{"formula": "Ge(100)-(2×1):H (one H per dimer atom) with 1.6 O per nm² adsorbed", "case": "cell area 1.28 nm²", "xc": "r2SCAN+rVV10", "remark": "a rebuilt layer, which a real surface needn't reach; from a provisional projection", "mean O-Ge ICOHP for added oxygen bonded to 2 Ge [eV]": -7.15, "mean BO(O–Ge) by ICOBI, added O bonded to 2 Ge": 0.79}